[PET-MAD-S 1.6 (machine-learned potential)] Pd4Cu3Pb (I4/mmm, No. 139): bulk modulus = 134 GPa
[PBEsol] K5PtCuO2 (P4/mmm): bulk modulus = 23 GPa
[r²SCAN] Y2Zr2S7 (Fd-3m, No. 227): bulk modulus = 83 GPa
[PBEsol] Ca2CN2H2 (P-3m1, No. 164), in the Sr2CN2H2 lattice: bulk modulus = 24 GPa
[MACE-MPA-0 (machine-learned potential)] Ag2PbMo2O8 (R-3m): bulk modulus = 60 GPa
[PBEsol] ZrZnPbAl (Pmmm): bulk modulus = 89 GPa
[PBEsol] In2CS (I-42d): bulk modulus = 86 GPa
[r²SCAN] CsRbZnH4 (Cmcm, No. 63): bulk modulus = 16 GPa
[PET-OMat-S (machine-learned potential)] Cu4Ru2NiAl9 (P4mm, No. 99): bulk modulus = 128 GPa
[SevenNet-0 (machine-learned potential)] Cs5KAs2 (P-6m2): bulk modulus = 10 GPa
[PET-OMat-S+D3(BJ) (machine-learned potential)] Na2PdBr6 (R-3, No. 148): bulk modulus = 20 GPa
[PET-OMAD-S+D3(BJ) (machine-learned potential)] Bi7SbSe12 (Pm): bulk modulus = 49 GPa